Calculated properties

At the ωB97M-V//ωB97X-D3(BJ) level, the gas-phase protolysis WO2Cl2 + CH3C(O)OH → WO2(CH3C(O)O)Cl + HCl (remark: this method missed its lab check on activation energies; a lower saddle may exist) shows an activation enthalpy ΔH‡ at 298 K for the singlet pathway from isolated reactants of 20.4 kJ mol⁻¹.

At the PW6B95-D3(BJ)//ωB97X-D3(BJ) level, the gas-phase reaction of Sc(N(CH3)2)3 with SiH4 to form Sc(N(CH3)2)2(SiH3) and HN(CH3)2 (remark: not checked against measurements; the saddle lies below the separated products) shows an activation enthalpy ΔH‡ at 298 K for the singlet pathway from isolated reactants of 41.6 kJ mol⁻¹.

At the PW6B95-D3(BJ)//ωB97X-D3(BJ) level, the gas-phase silylation MoH2Cp2 + SiHCl3 → MoH(SiCl3)Cp2 + H2 (remark: not checked against measurements; part of the path wasn't followed, so the barrier may be higher) shows an activation enthalpy ΔH‡ at 298 K for the singlet pathway from isolated reactants of 133.4 kJ mol⁻¹.

According to ωB97M-V//ωB97X-D3(BJ), the ligand redistribution MoO2I2(g) + SiCl4(g) → MoO2ClI(g) + SiCl3I(g) (remark: not checked against measurements) has an activation enthalpy ΔH‡ at 298 K for the singlet pathway from isolated reactants of 128.8 kJ mol⁻¹.